Within DFT-LDA, TaV$_2$MoO$_6$ [No. 146] ((0001) plane strained biaxially by +0.8%) is found to have a maximum local spin moment of 1.498 Bohr magnetons.